First-principles data

When interstitial Cl in RhAl [Pm-3m] (most stable site, Cl next to 2 Al and 4 Rh, Cl taken from Cl2 gas) is calculated with PBEsol on rescaled r2SCAN geometries (remark: not checked against measurements; the small cell strains the interstitial, raising its energy), the heat of solution without zero-point correction is 6.68 eV and the dissolution energy with r2SCAN zero-point correction is 6.74 eV.